Simulation summary

Formula	Case	Functional	Remark	Thermodynamic energy threshold E_thr at 0 K [eV]
gas-phase DEA channel Ni(OH)2 + e⁻ → Ni(OH) + OH⁻	-	B2GP-PLYP-D3(BJ)//ωB97X-D3(BJ)	not checked against measurements; spin-contaminated; an electronic state is unsure	2.69
the gas-phase dissociative ionization e⁻ + MoO2I2 → MoO2I⁺ + I + 2 e⁻	-	ωB97M-V//ωB97X-D3(BJ)	not checked against measurements	11.78
gas-phase dissociative ionization e⁻ + EtSH → CH3CH2S⁺ (rearranged) + H + 2 e⁻	parent molecule: ethanethiol	r2SCAN-D4//ωB97X-D3(BJ)	not checked against measurements	10.72
gas-phase ion-pair formation e⁻ + GaMe(NEt2) → Ga(NEt2)⁺ + CH3⁻ + e⁻	-	r2SCAN-D4//ωB97X-D3(BJ)	not checked against measurements	8.35
gas-phase ion-pair formation e⁻ + SiF2(NEt2) → SiF(NEt2)⁺ + F⁻ + e⁻	-	ωB97M-V//ωB97X-D3(BJ)	not checked against measurements	9.51
gas-phase negative ion formation via e⁻ + HfCl(OH) → Hf(OH) + Cl⁻	-	PBE0-D3(BJ)//ωB97X-D3(BJ)	not checked against measurements; the spin-orbit correction may lower a closed shell slightly too much	1.57
gas-phase dissociative ionization e⁻ + Ni(dmap) → Ni + dmap⁺ (rearranged) + 2 e⁻	dmap: 1-dimethylamino-2-propoxo	B2GP-PLYP-D3(BJ)//ωB97X-D3(BJ)	not checked against measurements; the double hybrid and the other functionals disagree; spin-contaminated; an electronic state is unsure	7.44
gas-phase reaction e + AgCl(NH3) → NH3⁺ + AgCl + 2e	-	B2GP-PLYP-D3(BJ)//ωB97X-D3(BJ)	not checked against measurements	11.35
the gas-phase dissociative electron attachment e⁻ + BH2(OEt) → BH(OEt)⁻ + H	-	ωB97M-V//ωB97X-D3(BJ)	not checked against measurements	4.31
gas-phase dissociative ionization e⁻ + BCl3(thf) → BCl3⁺ + THF + 2 e⁻	thf: tetrahydrofuran	r2SCAN-D4//ωB97X-D3(BJ)	not checked against measurements	11.82
gas-phase DI channel e⁻ + MoF4 → 2e⁻ + MoF3⁺ + F	-	B2GP-PLYP-D3(BJ)//ωB97X-D3(BJ)	not checked against measurements	14.01
Cl-loss channel forming Ir(CO)⁻ in DEA to gaseous IrCl(CO)	-	PBE0-D3(BJ)//ωB97X-D3(BJ)	not checked against measurements; includes a large, rough spin-orbit shift	2.32
the gas-phase dissociative electron attachment e⁻ + Hf(NHMe)(OMe)3 → Hf(OMe)3⁻ + NHMe	-	ωB97M-V//ωB97X-D3(BJ)	not checked against measurements	3.85
gas-phase dissociative electron attachment e⁻ + SeH(SMe) → Se(SMe)⁻ + H	-	PBE0-D3(BJ)//ωB97X-D3(BJ)	not checked against measurements	0.93
gas-phase dissociative ionization e⁻ + ZnEt2(OMe2) → ZnEt(OMe2) + C2H5⁺ + 2 e⁻	-	r2SCAN-D4//ωB97X-D3(BJ)	not checked against measurements	10.92
gas-phase dissociative ionization e⁻ + MoPhF5 → MoF5⁺ + Ph + 2 e⁻	-	ωB97M-V//ωB97X-D3(BJ)	not checked against measurements	11.55